Simulation summary

Within DFT (r2SCAN), Y4Ir13Si9 (No. 59) is found to have a C44 of 94.2 GPa, a C55 of 92.8 GPa and a C66 of 107 GPa.

Within r2SCAN+rVV10, C10H8F2O2 (No. 2) is found to have a conduction-band effective mass at 4° to the b direction of 4.7 m_0, a me* at 6° from c of 18 m_0 and an electron eff. mass (4° off the (100) normal) of 48 m_0.